DFT results

1. Hf₄S₂Se₅Te in P3m1, neutral Se-on-S antisite (Se_S) (site 2 of 2), supercell of 48 atoms: r²SCAN+D3(BJ) average displacement of first-nearest-neighbor atoms away from the defect site 0.035 Å, max. displacement of host atoms 0.043 Å
2. Cu₄RhNb in F4̄3m, neutral Nb-on-Rh antisite (Nb_Rh), supercell of 24 atoms: r2SCAN meta-GGA average displacement of first-nearest-neighbor atoms away from the defect site 0.018 Å, max. displacement of host atoms 0.046 Å